DFT results

| Crystal | Symmetry | System | Theory | Remark | Result |
|---|---|---|---|---|---|
| Ca5P3F | P6_3/mcm, no. 193 | - | r²SCAN | has imaginary modes | high-frequency relative permittivity 7.47; RI 2.73; birefringence δ 0.173; below-gap reflectance 0.216; electronic polarizability 31.2 Å³ per formula unit; max. polar LO freq. 370 cm-1 |
| tungsten dichloride dioxide (WO2Cl2) | Pmc2_1, no. 26 | - | r²SCAN | signs depend on the cell's orientation | second-order nonlinear coefficient d33 -13.8 pm/V; second-order nonlinear coefficient d31 -1.42 pm/V; second-order nonlinear coefficient d32 -0.73 pm/V |
| Ca4NF5 | Immm | at 300 K | r²SCAN | - | 50% thermal conductivity accumulation frequency 97 cm-1; 90% thermal conductivity accumulation frequency 267 cm-1 |
| La2AgS4 | P2_1/c, no. 14 | T/K = 300 | r²SCAN | - | third- to second-order force ratio F_3/F_2 in percent at classical thermal displacements 20; percentage share of four-phonon interactions in the scattering of heat-conducting phonons 21; tunnelling contribution as a percentage of thermal conductivity 41 |